Task: estimate the r2SCAN ΔSCF on r2SCAN+rVV10 geometries result for an N atom (bonded to 2 C and Si; N-C 1.46 to 1.47 Å, N-Si 1.72 Å) of intact adsorbed SiH2(NEt2)2 on Ru(0001) slab with H adatoms in threefold fcc sites at full monolayer coverage (θ = 0.63 nm⁻²) (remark: not checked against measurements; at best metastable, as a reacted form is lower).
Answer: core-level N 1s binding-energy shift (relative to N bonded to 2 C and Si in gaseous SiH2(NEt2)2, after adding the adsorbate-free surface's work function) -0.50 eV, initial-state part of the N 1s shift (relative to N bonded to 2 C and Si in gaseous SiH2(NEt2)2, after adding the adsorbate-free surface's work function) 1.35 eV and final-state (screening) part of the N 1s shift (relative to N bonded to 2 C and Si in gaseous SiH2(NEt2)2, after adding the adsorbate-free surface's work function) -1.85 eV

Q: What does PBE0-D3(BJ) on r2SCAN+rVV10 geometries give for the reaction P-O + HBr → P-Br + H-O of one molecule with one P-O bond in phosphosilicate glass (PSG) with P:Si = 1:8 (Si₃₂P₄O₇₄ model) (one typical site, d(P–O) = 1.55 Å, ∠P–O–Si = 152°, attacked P coordination 4 O, leaving O coordination 1 P + 1 Si) (remark: the glass is a bond-switching model)?
A: The calculated band gap Eg at Γ of the pristine host (no molecule present) is 7.79 eV, the calculated Eg (supercell, Γ, pre-reaction complex) is 6.40 eV, the calculated Γ-point band gap of the cell at the transition state is 4.82 eV and the calculated band gap Eg of the simulation cell (Γ point, product) is 7.34 eV.

Q: What does rev-vdW-DF2 give for Al(C₂H₅)(ads) → Al(ads) + C₂H₅(ads) on Ni₂Al₃(101̄1), Al termination (remark: the barrier may be too low, as DFT didn't follow the whole path)?
A: The length of the breaking Al-C bond in the transition state is 2.43 angstrom, the TS imaginary mode frequency with a frozen slab (absolute value) is 51 cm⁻¹, the net adsorbate charge at the transition state from Bader analysis is -0.57 e and the zero-point energy correction to the forward activation energy is -0.05 eV.

Q: What does r2SCAN molecular dynamics give for the recoil ejection of CuH from the surface of copper (111) (clean starting surface, added hydrogen coverage 9.1 nm⁻²) (collective kick of the CuH unit (shared ligands in) along the surface normal, outward, 9 Cu–Cu, 1 Cu–H and 2 H–Cu bonds to the surface, Cu at −0.93 Å relative to the highest atom, 0.66 nm² cell, 0 K, one 5.359 eV trajectory, departing species = kicked atoms with ligands that went along, minus any shed)?
A: The maximum decelerating force on the outgoing fragment is 2.24 eV/Å and the rise of the leaving fragment at the point of greatest force pulling it back is 1.87 angstrom.

Q: What does LAK on r2SCAN geometries give for an H atom (neighbours Ga at 1.58 Å (which has 3 O), Ga at 2.13 Å (4 O); nearest O at 2.35 and 2.74 Å) at an O vacancy holding one H (charge +1; as H on metal; the missing O was bonded to 3 Ga; nearest metals Ga at 1.9 Å, Ga at 2.0 Å, Ga at 2.1 Å, Ga at 3.0 Å and Ga at 3.5 Å) in Ga-Zn-O in the amorphous phase (Ga:Zn at. ratio 5:1) (remark: such values missed their lab check, which had only other elements; a learned potential made the glass)?
A: The ²H NMR quadrupolar coupling parameter C_Q is 0.086 MHz and the quadrupole asymmetry parameter η is 0.16.

Task: estimate the transition-state theory on r2SCAN+rVV10 result for the reaction AlMe3 → AlMe2* + Me* (dissociative adsorption) on pristine wurtzite ZnO(101̄0) (slab model with a 1.34 nm² lateral cell) (remark: this method missed its lab check on barriers).
Answer: log10(k/s⁻¹) from the adsorbed state at 100 °C -4.8, log10(k/s⁻¹) from the adsorbed state at 200 °C -1.0, log10(k/s⁻¹) from the adsorbed state at 300 °C 1.5 and log10(k/s⁻¹) from the adsorbed state at 400 °C 3.2

Task: estimate the HSE06 on r2SCAN+rVV10 geometries result for a stack of two MoSSe monolayers with opposing dipoles (Se-Mo-S/S-Mo-Se) in the AbA BcB arrangement (under +2% biaxial strain, stacking listed bottom to top, anions in uppercase) (remark: not checked against measurements).
Answer: Γ-point valence band edge referenced to the upper vacuum level -5.028 eV, layer-resolved VBM weight (layer 1, numbered bottom to top) 47 %, layer-resolved VBM weight (layer 2, numbered bottom to top) 53 %, vacuum-aligned CBM at K (top-side vacuum reference) -4.050 eV, CBM weight on layer 1 from the bottom 100 % and CBM weight on layer 2 from the bottom 0.00 %

Q: What does r2SCAN+rVV10 give for the reaction HF(g) → HF(surface, split or whole) on hydroxylated α-Al2O3(1-102), with 4.1 terminal OH and 4.1 bridging OH per nm², after adsorbing 0.8 HF per nm² (periodic surface cell, 1.22 nm² in area) (remark: not checked against measurements; the starting surface has a lower form)?
A: The integral reaction energy at this coverage, averaged from zero coverage is -2.62 eV.

Task: estimate the r2SCAN result for a Ga atom (bonded to 4 O; 3.41 Å from the defect) at an O vacancy holding two H (charge 0; as two H on metals; the missing O was bonded to 2 In, 1 Ga and 1 Zn; nearest metals Zn at 2.1 Å, In at 2.2 Å, Ga at 2.3 Å, In at 2.4 Å and In at 3.3 Å) in a-In–Ga–Zn–O with cation ratio In:Ga:Zn = 1:2:1 (remark: such values missed their lab check; a learned potential made the glass).
Answer: NQCC C_Q for Ga-71 14.7 MHz and quadrupole asymmetry parameter η 0.66

Q: What does PBEsol give for m-phase HfO₂ (P21/c) containing strontium at 3.12% and tantalum at 6.25% of all cations (unstressed, disorder represented by a single Hf₂₉Ta₂SrO₆₄ quasirandom cell) (remark: not checked against measurements)?
A: The direction-averaged optical permittivity is 5.00.

Task: estimate the PBE0-D3(BJ)/SMD//B3LYP-D4 result for the aqueous cleavage of the Si-Si bond of SiF3-SiH2SiH3 (a cluster model of silicon) by HF2⁻ (3 further explicit waters, etchant at 1 mol/L, an alternative to the lowest path found, associative path) (remark: this method missed its lab check; rough, as a constrained structure stands in for a saddle).
Answer: Δ‡G at 25 °C (greatest increase from the reactants or any preceding local minimum) 61.0 kJ mol⁻¹

Task: estimate the LC-ωPBE-D3(BJ)/SMD//B3LYP-D4 result for the aqueous SiF₃-OSi(OH)₃ + HF₂⁻ reaction (Si–O cleavage, SiO₂ cluster model) (6 additional explicit H₂O, etchant at 1 mol L⁻¹, associative reaction path) (remark: this method missed its lab check).
Answer: Gibbs free energy of the fourth transition state (Si-O bond cleavage) relative to the separated reactants at 25 °C -17.9 kJ mol⁻¹ and ΔG(separated reactants → product complex) at 25 °C -46.4 kJ mol⁻¹

Q: What does HSE06 on r2SCAN+rVV10 geometries give for polar o-ZrO₂ co-doped with cation-site Al (6.25%) and anion-site H (3.12%) (zero stress, single Zr₃₀Al₂O₆₂H₂ SQS, homogeneous polarization switching via Pbcm, O ions crossing the cation planes) (remark: not checked against measurements)?
A: The barrier height for polarization switching is 167.0 meV per formula unit.

Task: estimate the rev-vdW-DF2//r2SCAN+rVV10 result for the reaction O-Ge(OEt)3* + H2O → O-Ge(OH)(OEt)2* + EtOH (co-reactant's ligand exchange; following O-H* + Ge(OEt)4 → O-Ge(OEt)3* + EtOH; the grafted Ge is bonded to one O of the surface) on (101) surface of α-cristobalite SiO₂ with 4.9 Q³ silanols per nm² (simulation box cross-sectional area: 1.63 nm2) (remark: not checked against measurements).
Answer: reactant Ead (negative for exothermic adsorption) -0.72 eV, reaction energy from separated reactants to separated products 0.38 eV, ΔE_rxn (separated reactants → separated products, best site found) 0.16 eV, relative energy of the adsorbed product state before desorption (separated reactants = 0) -0.46 eV and volatile by-product desorption energy 0.84 eV

Q: What does PBEsol give for cubic Fe (iron) (Im3̄m) (tensile loading in the [110] direction, uniaxial stress state)?
A: The smallest Christoffel matrix eigenvalue ρv² over all directions at 10% tensile strain is 22.6 GPa.

Q: What does r2SCAN+rVV10//rev-vdW-DF2 give for NH3 adsorbed on Al-terminated NiAl(100) (remark: the same calculation in rev-vdW-DF2 missed its lab check)?
A: The adsorption energy E_ads (negative = bound) is -1.43 eV.

Q: What does DD-PBE0 on HSE06 geometries give for C on O's site next to Ge on Zr's site in monoclinic ZrO2 (P21/c) (charge +1, spin 1/2, on the O site with 4 Zr at a mean 2.21 Å, about C1 symmetry, nucleus: Zr with 7 O at 2.02 to 2.33 Å, 3.24 Å from the atom with the most spin) (remark: this charge is never the stable one; the isotropic part is numerically unsure by about 3 MHz; the isotropic part lacks core polarization)?
A: The isotropic hyperfine parameter a for zirconium-91 is -8.10 MHz.

Task: estimate the rev-vdW-DF2 result for the reaction SiH3Cl* → SiH2Cl* + H* on Co/Si-terminated CoSi(100) precovered with 2.6 acac per nm² (1.56 nm² cell, acac: acetylacetonate) (remark: the barrier may be too high, as the path starts above the reactants' lowest state).
Answer: length of the breaking Si-H bond in the transition state 2.12 angstrom, TS imaginary mode frequency with a frozen slab (absolute value) 320 cm⁻¹, net adsorbate charge at the transition state from Bader analysis -0.27 e and zero-point energy correction to the forward activation energy -0.03 eV

Q: What does RPBE at r2SCAN's lattice give for the Si-Cd pair (Si_Ga–Cd_Ga) in wurtzite gallium nitride (charge 0, C1 symmetry, local vibrational mode: the 2nd highest of 10 found about its light atoms, mainly a stretch of N-Si) (remark: the defect has a further local mode, which wasn't calculated; may lie within the host's longitudinal optical band)?
A: The ν_harm is 777 cm⁻¹.

Task: estimate the RPBE//rev-vdW-DF2 result for the reaction RuCp2(g) + 3 Al(C2H5)3(g) → RuAl(s) + 2 AlCp(g) + 6 C2H4(g) + 3 C2H6(g) + 3/2 H2(g) (remark: this method missed its lab check, putting depositions too far uphill).
Answer: reaction energy from total electronic energies 2.36 eV, Gibbs reaction energy at 200 °C, all gases at 1 bar each -3.57 eV, Gibbs reaction energy at 300 °C, all gases at 1 bar each -4.68 eV and Gibbs reaction energy at 400 °C, all gases at 1 bar each -5.76 eV

Q: What does r2SCAN+rVV10//rev-vdW-DF2 give for TaBr/TaSi₂(101̄2) (Si-terminated, Si precoverage 15.7 nm⁻²) (slab area 1.53 × 10⁻¹⁴ cm² per cell) (remark: the same calculation in rev-vdW-DF2 missed its lab check on clean surfaces; the layer has a lower arrangement that the search missed; the layer is metastable)?
A: The formation energy relative to Ta(s), HBr(g) and H₂(g) is -2.68 eV.

Task: estimate the r2SCAN result for an O atom (bonded to 1 In, 1 Ga and 2 Zn; 3.50 Å from the defect) at an O vacancy with one H 3.6 Å away (charge -1; as H on metal; the missing O was bonded to 2 In and 2 Zn; the metals nearest to the vacant site are In at 1.8 Å, In at 2.1 Å, Zn at 2.3 Å, Zn at 2.4 Å and In at 3.5 Å) in a-In–Ga–Zn–O with cation ratio In:Ga:Zn = 1:1:4 (remark: not checked against measurements; a learned potential made the glass; it may ionize in a larger cell; metals trap two of the electrons, and in HSE06 such forms are almost never as stable as charge +1; without the cell's charged background, about 0.2 eV higher per unit of positive charge; with the core hole its sign may differ).
Answer: O 1s binding energy shift in the initial-state approximation, relative to the O mean in the pristine film 0.18 eV and initial-state contribution to the O 1s binding energy shift, referenced to the same atom with no defect present 0.09 eV

Task: estimate the r2SCAN result for a Si dangling bond (backed by three Si, a centre of the Pb family) with added SH near the interface of Si₄O₅N₂ on Si(001) (0.9 Å on the silicon side of interface no. 1) (remark: one site in one model; this method missed its lab check).
Answer: r(S-H) at charge 0 1.344 angstrom, harmonic S–H stretching wavenumber in charge state 0 2616 cm⁻¹, anharmonic S-H stretch LVM frequency, charge state 0 2507 cm⁻¹, harmonic S-D bond-stretching wavenumber, charge state q = 0 1878 cm⁻¹ and anharmonically corrected S-D stretch wavenumber for charge state 0 1822 cm⁻¹

Q: What does transition-state theory on rev-vdW-DF2//r2SCAN+rVV10 give for the reaction GaCl(g) + H* → GaHCl* (insertion in a surface bond) at a surface Al atom on H-covered AlN(0001) (H on three top atoms in four, 1.00 nm² cell) (remark: not checked against measurements; a lower path may exist; other bonds change too)?
A: The log10(rate/s⁻¹) per free site from the gas at 1 Torr, 1100 °C is 0.6, the log10(rate/s⁻¹) per free site from the gas at 1 Torr, 1350 °C is 0.9 and the log10(rate/s⁻¹) per free site from the gas at 1 Torr, 1600 °C is 1.1.

Q: What does HSE06-D3(BJ)//r2SCAN+rVV10 give for the reaction Ga* + F* + SiH4(g) → GaH* + SiH3F(g) at a top Ga atom (originally bonded to 5 F) on (011̄2) GaF₃ at the fivefold site (periodic surface cell, 2.01 nm² in area) (remark: not checked against measurements; a state may be metastable)?
A: The reaction energy of the ligand's uptake is 0.12 eV.

Task: estimate the PW6B95-D3(BJ)//ωB97X-D3(BJ) result for the product-side complex on the gas-phase ligand-exchange pathway from Ti(CH₃)Cl₃ + Al(C₂H₅)₃ to Ti(C₂H₅)Cl₃ + Al(C₂H₅)₂(CH₃) (S = 0) (remark: not checked against measurements).
Answer: 298 K enthalpy referenced to the isolated reactants -53.7 kJ mol⁻¹

Q: What does HSE06 give for the fluorine–oxygen-vacancy complex in the vicinity of the Si(001)–HfO₂ interface (2.7 Å inside the amorphous HfO₂ layer from interface 1, the top (001) Si face) (remark: one site in one model; a nearby site is lower; a lower state of another sort isn't counted; a lower structure may be missing; not checked against measurements)?
A: The F passivation (binding) energy vs. interstitial F at 6.0 Å depth in amorphous HfO₂, EF − EV = 0 in Si, positive if bound is 1.63 eV, the F binding energy (positive if bound) relative to interstitial F 6.0 Å into amorphous HfO₂, Fermi level at mid-gap of Si is 1.63 eV and the Eb,F (positive if bound) w.r.t. interstitial F 6.0 Å into amorphous HfO₂ at EF = EC(Si) is 1.63 eV.

Task: estimate the r2SCAN+rVV10 result for a substrate-free ultrathin HfO₂ film (polar orthorhombic Pmn21 parent phase, (010) orientation, 6 cation layers) (planes indexed using lattice constants 3.4, 5.1, 3.8 Å, after adsorption of 1 H₂O on each face of the 26 Å² cell) (remark: not checked against measurements).
Answer: surface stress f along the 5.09 Å cell axis (f > 0 for tension) 1.61 N/m, τ⊥ (surface stress normal to the 5.09 Å cell edge, tension positive) 1.63 N/m and absolute in-plane shear surface stress parallel to the 5.09 Å cell edge 0.17 N/m

Task: estimate the RPBE ΔSCF on r2SCAN+rVV10 geometries result for a W atom (in Cl4W; bonded to 4 Cl, and to 4 W of the surface) of reacted WCl6 (split into Cl4W (on W) and 2 × Cl (on W)) on bare W(110) surface (θ = 0.88 nm⁻²) (remark: not checked against measurements; other products may be lower; less sure for a transition metal in a compound).
Answer: EB(W 4f7/2) + Φ(adsorbate-free surface) − EB(W 4f7/2 of W bonded to 6 Cl in gas-phase WCl₆) -6.32 eV

Task: estimate the r2SCAN+rVV10 on rescaled r2SCAN geometries result for the bound Cl–vacancy pair, with the vacancy on the Ru site, in tetragonal RuO₂ (ruthenium dioxide) (P4₂/mnm) (Cl coordination: 1 O, incl. E_f(V_Ru) vs. elemental Ru, Cl source: HCl, H₂ released) (remark: not checked against measurements; run without spin, though r2SCAN would give the crystal moments).
Answer: E_sol (no ZPE) 6.57 eV and energy of dissolution (r2SCAN ZPVE included) 6.58 eV

Task: estimate the PBE0-D3(BJ)/SMD//B3LYP-D4 result for the aqueous cleavage of the Si-Si bond of SiH2(SiH3)-SiH3 (a cluster model of silicon) by HF2⁻ (2 further explicit waters, etchant at 1 mol/L, an alternative to the lowest path found, associative path) (remark: this method missed its lab check).
Answer: Δ‡G at 25 °C (greatest increase from the reactants or any preceding local minimum) 112.1 kJ mol⁻¹

Q: What does r2SCAN+rVV10 give for the etch step (*Ge)2SiCl2 → the surface without it + SiCl2(g) (SiCl2 leaving; once the site has reacted with 1 Cl2) on Si₀.₅Ge₀.₅(100)-2×1 with one Cl saturating the dangling bond of each dimer atom (at the Si that starts bonded to Cl at 2.03, Cl at 2.09, Ge at 2.37 and Ge at 2.43 Å, whose 2.37 Å bond breaks, whose 2.43 Å bond breaks, 1.22 nm² cell) (remark: includes the strain of a crowded layer; its k-points omit Γ, so the gap may be too wide; one random arrangement of the alloy)?
A: The slab HOMO energy vs. vacuum before the reaction step is -6.28 eV, the energy of the lowest unoccupied state of the initial slab, referenced to vacuum is -4.81 eV, the highest occupied energy level of the slab relative to vacuum after the reaction step and removal of any gaseous product is -6.44 eV and the bottom of the slab's unoccupied states relative to vacuum at the end of the step, with any evolved gas removed is -5.69 eV.